pair of neutral Fe and In atoms in vacuum, lowest electronic state found, classical scattering, repulsive part of the potential, vs. center-of-mass energy by scalar-relativistic r2SCAN (remark: not checked against measurements) → momentum-transfer cross section (at 100 eV) 4.39 Å², momentum-transfer cross section (at 300 eV) 2.70 Å², momentum-transfer cross section (at 1000 eV) 1.44 Å², momentum-transfer cross section (at 3000 eV) 0.771 Å²
low-cristobalite SiO2 (101) facet terminated by single silanols at 4.9/nm², O atom (in a molecule with no bond to the surface; bonded to H and O; accepting an H bond from O) of intact adsorbed H2O2, 0.61 nm⁻² coverage by r2SCAN ΔSCF on r2SCAN+rVV10 geometries (remark: not checked against measurements; less sure, as electrons probably drifted into a level that the hole pulls down) → core-level O 1s binding-energy shift (relative to O bonded to H and O in gaseous H2O2) 0.00 eV, final-state (screening) part of the O 1s shift (relative to O bonded to H and O in gaseous H2O2) -1.32 eV
gas-phase reaction RhCl(PF3)2 + SiH4 → RhH(PF3)2 + SiH3Cl by ωB97M-V//PBE0-D3(BJ) (remark: not checked against measurements) → reaction enthalpy at 298 K 4.8 kJ/mol, Gibbs energy of reaction at 298 K and 1 bar -1 kJ/mol, Gibbs energy of reaction at 500 K and 1 bar -6 kJ/mol, Gibbs energy of reaction at 700 K and 1 bar -12 kJ/mol
interstitial H near the interface of amorphous Al2O3 on amorphous SiO2, 3.5 Å into the amorphous SiO2 from interface 2, bonded to 1 O at charge +1, bonded to 2 Al at charge -1, Fermi level at the VBM of amorphous Al2O3, against H2 molecules by hybrid DFT (HSE06) (remark: one site in one model; its depth differs with its charge; not checked against measurements) → formation energy (charge -1) 4.55 eV
Ni in place of an interfacial Al atom in the NiAl(110)/Ru(0001) coincidence cell, antisite coverage of one per 0.93 nm², surface unit cells matched 8:15, relative rotation 30°, -0.2% and -2.2% strain on Ru by RPBE (remark: not checked against measurements; an idealized interface, with no sites tried inside the Ru) → segregation energy from a substitutional site in bulk NiAl (negative if bound) (most stable site) -0.18 eV
the gas-phase reaction GaCl2I → GaClI + Cl by a collision-limit estimate on r2SCAN-D4//PBE0-D3(BJ) (remark: not checked against measurements) → log10 of an upper bound on the high-pressure rate constant in s⁻¹ (200 °C) -25.5, log10 of an upper bound on the high-pressure rate constant in s⁻¹ (300 °C) -18.1, log10 of an upper bound on the high-pressure rate constant in s⁻¹ (400 °C) -12.8
gas-phase dissociative ionization e⁻ + Ga(hfac) → Ga⁺ + hfac + 2 e⁻, hfac: hexafluoroacetylacetonato by PBE0-D3(BJ)//ωB97X-D3(BJ) (remark: not checked against measurements) → thermochemical threshold energy at 0 K 10.59 eV
tetragonal P42/nmc ZrO2 supercell with substitutional Ge clustered on adjacent positions making up 12.5% of the cation sublattice, variable-cell relaxation to zero stress, Zr28Ge4O64 supercell by hybrid DFT (HSE06) (remark: not checked against measurements) → mean optical permittivity 4.63